NaCuF3 (Pnma), (001) surface, 8.1 Å film | r2SCAN meta-GGA (remark: doubtful: two programs disagree under PBEsol) | maximum spin magnetic moment on a single atom 0.779 μB
InGa2N2As (No. 156), neutral As-on-In antisite (site 1 of 2), simulation box of 48 atoms | rMS-RPBEl | maximum spin magnetic moment on a single atom 0.000 μB
Cs2K2OsO4 (No. 12), (010) facet, 12.8 Å thin film | HISS | maximum spin magnetic moment on a single atom 1.028 μB
Ba3NiO4 (No. 167) | r2SCAN+rVV10 | maximum spin magnetic moment on a single atom 1.377 μB